The complex formed by Zr-site Al and Zr-site Hf (AlZr–HfZr) in monoclinic ZrO$_{2}$ (charge 0, spin 1/2, about C1 symmetry, nucleus: Zr with 7 O at 2.03 to 2.33 Å, 2.33 Å from the atom with the most spin) was studied in r2SCAN on HSE06 geometries (remark: a lower, rearranged state exists; the isotropic part lacks core polarization; in a test radical the isotropic part was over 25% off the all-electron value), where its anisotropic component (A∥ − A$_{iso}$)/2 of the ⁹¹Zr hyperfine tensor equals 0.66 MHz.

Within r2SCAN on HSE06 geometries, the complex formed by Zr-site La and an O monovacancy (LaZr–VO) in HfZrO$_{4}$ (Pc) (polar orthorhombic phase, Hf and Zr in alternate (001) planes, charge 0, spin 1/2, on the O site with 1 Hf and 2 Zr at a mean 2.11 Å, about C1 symmetry, nucleus: Zr with 6 O at 2.02 to 2.24 Å, 3.58 Å from the atom with the most spin) (remark: the isotropic part lacks core polarization; in a test radical the isotropic part was over 25% off the all-electron value) is found to have an anisotropic component (A∥ − A$_{iso}$)/2 of the ⁹¹Zr hyperfine tensor of -11.1 MHz.

Ta on Hf's site next to Zr on Hf's site in monoclinic HfO2 (P21/c) (charge -1, spin 1, about C1 symmetry, nucleus: Zr with 7 O at 2.06 to 2.29 Å, part of the defect, 3.33 Å from the atom with the most spin) was studied in DD-PBE0 on HSE06 geometries (remark: hardly checked against measurements for such a metal; the isotropic part lacks core polarization), where its anisotropic component (A∥ − A$_{iso}$)/2 of the ⁹¹Zr hyperfine tensor equals 0.96 MHz.

The complex formed by Al-site La and Al-site Zr (LaAl–ZrAl) in α-Al$_{2}$O$_{3}$ (charge 0, spin 1/2, about C3 symmetry, nucleus: Zr with 6 O at 2.08 to 2.13 Å, part of the defect and with the most spin) was studied in HSE06 (remark: hardly checked against measurements for such a metal; the orbital term is left out, and may be large; the isotropic part lacks core polarization), where its anisotropic component (A∥ − A$_{iso}$)/2 of the ⁹¹Zr hyperfine tensor equals -17.6 MHz.

The complex formed by O-site F and an O monovacancy (FO–VO) in zircon (ZrSiO$_{4}$) (charge 0, spin 1/2, about Cs symmetry, nucleus: Zr with 6 O at 2.11 to 2.27 Å and 1 F at 2.28 Å, 3.07 Å from the atom with the most spin) was studied in HSE06 (remark: hardly checked against measurements for such a metal; this charge is never the stable one; the orbital term is left out, and may be large; the isotropic part lacks core polarization), where its anisotropic component (A∥ − A$_{iso}$)/2 of the ⁹¹Zr hyperfine tensor equals -11.9 MHz.